DFT results

the reaction N2H4* → 2 NH2* on Rh(111) precovered with 1.9 (EtCp) per nm², 1.57 nm² cell by harmonic transition-state theory on optB88-vdW//rev-vdW-DF2 (remark: the same calculation in rev-vdW-DF2 missed its lab check on clean surfaces' barriers) => log10 of the forward rate constant in s⁻¹ at 200 °C 8.3, log10 of the forward rate constant in s⁻¹ at 300 °C 8.9, log10 of the forward rate constant in s⁻¹ at 400 °C 9.4, log10(k_rev/s⁻¹) at 300 °C, per site at unit coverages -1.5
reaction Al(C2H5)Cl2* → AlCl2* + C2H5* on Al-terminated D0₂₃-ZrAl3(110) by harmonic transition-state theory on RPBE//rev-vdW-DF2 (remark: no saddle was found on the path) => log10 of the forward rate constant in s⁻¹ at 200 °C 8.7, log10 of the forward rate constant in s⁻¹ at 300 °C 9.5, log10 of the forward rate constant in s⁻¹ at 400 °C 10.1, log10(k_rev/s⁻¹) at 300 °C, per site at unit coverages 10.2, log10 of the reactive sticking coefficient at 300 °C -0.1
surface step HCOOH* + O* → HCOO* + OH* on an Mo(110) slab carrying 6.2 preadsorbed O atoms per nm², in-plane cell area 1.12 nm² by harmonic transition-state theory on rev-vdW-DF2 (remark: this method missed its lab check on clean surfaces' barriers; the layer rearranges into a higher form than its reference, and a lower one may exist) => log10 of the forward rate coefficient in s⁻¹ per surface site at 200 °C, for unit coverages of the reactants 11.5, log10 of the forward rate coefficient in s⁻¹ per surface site at 300 °C, for unit coverages of the reactants 11.7, log10 of the forward rate coefficient in s⁻¹ per surface site at 400 °C, for unit coverages of the reactants 11.9
reaction Ru(tmm)(CO)2* → Ru(CO)2* + tmm* on Al/Ru-terminated RuAl(110), tmm: trimethylenemethane by harmonic transition-state theory on rev-vdW-DF2 (remark: this method missed its lab check on barriers) => log10 of the forward rate constant in s⁻¹ at 200 °C 7.7, log10 of the forward rate constant in s⁻¹ at 300 °C 8.8, log10 of the forward rate constant in s⁻¹ at 400 °C 9.6, log10(k_rev/s⁻¹) at 300 °C, per site at unit coverages 9.5